Simulation summary

crystal, symmetry, theory, cell volume per atom [A^3/atom]
HfSe₂Te₂Zr, #6, PBE+D3(BJ), 26.4
BSb, #216, GGA-PBEsol, 17.9
GeO₈SiSn₂, #82, rigid-ion Morse (force field), 10.5
ClF₃Sr₂, #160, GGA-PBE, 20.7